Simulation summary

diamond cubic Si [Fd-3m], Ga on Si's site next to S on Si's site, charge 0, spin 1/2, about C3v symmetry, nucleus: Si with 4 Si at 2.35 to 2.36 Å, 3.86 Å from the atom with the most spin, mean of 3 alike; HSE06 (remark: probably depends on the cell's size; the isotropic part lacks core polarization); principal ²⁹Si hyperfine value (smallest in size): -10.0 MHz; principal ²⁹Si hyperfine value (middle in size): -10.3 MHz; principal ²⁹Si hyperfine value (largest in size): -12.0 MHz